Simulation summary

According to r²SCAN, AlNi3H (Pm-3m) has a density of 7.41 g/cm³, a cohesive energy of 4.38 eV/atom and a states at Fermi level of 0.19 per eV per atom.